DFT results

Calculations on PtPd4Se [No. 12] with MGGAC yield a density of states within about 0.2 eV of the Fermi energy of 0.680 states/eV per atom.

Calculations on a sheet of ZrSe3 with LDA yield a density of states within about 0.2 eV of the Fermi energy of 0.154 states/eV per atom.

With r2SCAN, we obtain for InAuNb [No. 194] a density of states within about 0.2 eV of the Fermi energy of 0.858 states/eV per atom, a shear modulus (VRH average) of 44.33 GPa, a Hill-averaged Young's modulus of 121.1 GPa, an elastic stiffness coefficient c11 of 216.1 GPa, an elastic stiffness coefficient c12 of 164.3 GPa and an elastic stiffness coefficient c13 of 93.59 GPa.

With r²SCAN+SOC, we obtain for GaPt3Y4 [No. 25] (+2% biaxial strain in the (001) plane, other dimensions held) a density of states within about 0.2 eV of the Fermi energy of 0.639 states/eV per atom.

With HISS+SOC, we obtain for Zr2Nb2Ge3 [C2/m] (+0.75% biaxial strain in the (001) plane) a density of states within about 0.2 eV of the Fermi energy of 0.323 states/eV per atom.

Calculations on Al3Pd4La [No. 12] with HSE06 yield a density of states within about 0.2 eV of the Fermi energy of 0.376 states/eV per atom.

With LDA, we obtain for NbWGe2Si2 [C2/m] (at 5 GPa) a density of states within about 0.2 eV of the Fermi energy of 0.256 states/eV per atom.

Calculations on OsTa3 [No. 223] (+0.75% uniaxial strain along [110]) with LDA yield a density of states within about 0.2 eV of the Fermi energy of 0.595 states/eV per atom.

Calculations on SnPd7 [No. 225] with optB88-vdW+SOC yield a density of states within about 0.2 eV of the Fermi energy of 1.177 states/eV per atom.

Calculations on WRb2ClI2Br3 [No. 42] (-0.5% uniaxial strain along [100]) with PBEsol yield a density of states within about 0.2 eV of the Fermi energy of 1.098 states/eV per atom, an energy relative to the unstrained structure of 0.016 meV atom⁻¹ and a uniaxial stress (tension positive) of -0.063 GPa.

Calculations on Co2NiCu [P21/m] with HSE06 (remark: doubtful: the run may have ended in a false, metastable or unconverged electronic or spin state) yield a density of states within about 0.2 eV of the Fermi energy of 0.335 states/eV per atom, a spin polarization ratio near the Fermi energy of -42.36 % and a maximum local spin moment of 2.195 Bohr magnetons.

Calculations on HgInAs [C2/m] (-1.2% uniaxial strain along [001]) with LDA yield a density of states within about 0.2 eV of the Fermi energy of 0.311 states/eV per atom.

With PBEsol, we obtain for Pt4Mo [No. 87] (+2.4% biaxial strain in the (001) plane) a density of states within about 0.2 eV of the Fermi energy of 0.911 states/eV per atom, an energy relative to the unstrained structure of 19.49 meV atom⁻¹ and an average in-plane stress (σxx + σyy)/2 (tensile > 0) of 8.363 GPa.

With rev-vdW-DF2, we obtain for Ga3PdAgRhY3 [No. 174] (+1.5% uniaxial strain along [11-20]) a density of states within about 0.2 eV of the Fermi energy of 0.787 states/eV per atom.

With BEEF-vdW, we obtain for AuAgLa4Si4 [No. 8] a density of states within about 0.2 eV of the Fermi energy of 0.643 states/eV per atom.

Calculations on RuTa [No. 123] (+1.5% uniaxial strain along [001]) with SG4 yield a density of states within about 0.2 eV of the Fermi energy of 0.986 states/eV per atom, an average Fermi velocity of 5.016 10⁵ m/s, an energy relative to the unstrained structure of 1.708 meV atom⁻¹ and a uniaxial stress (tension positive) of 3.097 GPa.